Compound, System, Theory, Remark, "Binding energy of occupied level 13 counted down from the HOMO, degenerate levels counted once [eV]", "Binding energy of occupied level 14 counted down from the HOMO, degenerate levels counted once [eV]", "Binding energy of occupied level 15 counted down from the HOMO, degenerate levels counted once [eV]", "Binding energy of occupied level 16 counted down from the HOMO, degenerate levels counted once [eV]", "Binding energy of occupied level 17 counted down from the HOMO, degenerate levels counted once [eV]", "Binding energy of occupied level 18 counted down from the HOMO, degenerate levels counted once [eV]"
gaseous Pd(OAc), name: (acetato)palladium, G0W0@ωB97X-D3(BJ)//ωB97X-D3(BJ), not checked against measurements, 13.6, 14.2, 15.6, 15.8, 16.0, 17.8
gaseous Si2H5(NiPr2), name: (diisopropylamino)disilane, G0W0@ωB97X-D3(BJ)//ωB97X-D3(BJ), -, 14.8, 15.0, 15.6, 16.2, 16.9, 17.9